Computed values

When Cr incorporated on the Si sublattice in β-silicon nitride (charge state -2, S = 2, approximately Cs symmetry) is calculated with PBEsol on HSE06 geometries, the net unpaired spin on all chromium atoms combined is 3.30 electrons, the net unpaired spin on all nitrogen atoms combined is 0.44 electrons and the net unpaired spin on all silicon atoms combined is 0.26 electrons.